Simulation summary

With DD-RSH-CAM, we obtain for the point defect Sr_{Li} in ferroelectric LiTaO₃ in R3c, rhombohedral (remark: this charge state isn't settled) a nearest-neighbor Sr-O distance (charge state +1) of 2.29 Å, an off-centre displacement of the Sr atom at charge +1 of 0.46 Å, a nearest-neighbor Sr-O distance (charge state 0) of 2.26 Å and an off-centre displacement of the Sr atom at charge 0 of 0.45 Å. Calculations on the point defect Sr_{Y} in YAG (Y₃Al₅O₁₂) in Ia3̄d, cubic with DFT-r2SCAN (remark: this charge state isn't settled) yield a nearest-neighbor Sr-O distance (charge state +3) of 2.38 Å and an off-centre displacement of the Sr atom at charge +3 of 0.09 Å. Calculations on the point defect Sr_{Zn} in ordered inverse spinel Zn₂SnO₄ in P4₁22, tetragonal (4c site, 4-fold coordinated by oxygen, average site–O distance 1.99 Å) with DFT-HSE06 (remark: this charge state isn't settled) yield a nearest-neighbor Sr-O distance (charge state 0) of 2.25 Å and an off-centre displacement of the Sr atom at charge 0 of 0.04 Å.